Computed values

| compound | space group | system | theory | average volume per atom [Å^3/atom] |
|---|---|---|---|---|
| monoclinic Sr4PBr5 | C2/m | - | BLYP | 39.7 |
| PbSn2Se3 | Immm | +2.25% biaxial strain in the (001) plane | DFT-r2SCAN | 28.8 |